First-principles data

Within HSE06 on r2SCAN geometries, a Ga atom (bonded to 4 O at 1.80 to 1.89 Å) in amorphous InGaZnO4 (defect-free, quenched sample 6) (remark: such values missed their lab check; a learned potential made the glass) is found to have a ⁷¹Ga C_Q of -19.1 MHz.